DFT-r2SCAN gives LaAgAuSn (F$\bar{4}$3m, no. 216) a reflectance (450 nm) of 45 %, a reflectance (550 nm) of 52 %, a reflectance (633 nm) of 68 % and a reflectance (650 nm) of 71 %.
DFT-r2SCAN predicts that YMnAl$_4$ (Pmma, no. 51) has a volume of 18 Å³ per atom.
DFT-r2SCAN predicts that SrFe$_5$As$_3$ (Cmcm, no. 63) has a volume of 17 Å³ per atom.
DFT-r2SCAN gives SrIrAl11 (C2/m) an elastic constant (C11) of 177 GPa, an elastic constant (C12) of 58.9 GPa, an elastic constant (C13) of 58.7 GPa, an elastic constant (C22) of 178 GPa, an elastic constant (C23) of 63.4 GPa and an elastic constant (C33) of 105 GPa.